DFT results

Formula & Space group & Functional & Remark & Result \\
\hline
cubic TiMnCoSn & F-43m, No. 216 & DFT-HSE06 & without LO-TO splitting & highest Γ-point phonon frequency 290 cm⁻¹ \\
monoclinic C5H10N2Te2 & C2/c, No. 15 & HSE06+D3 & - & calculated band-gap energy 2.33 eV \\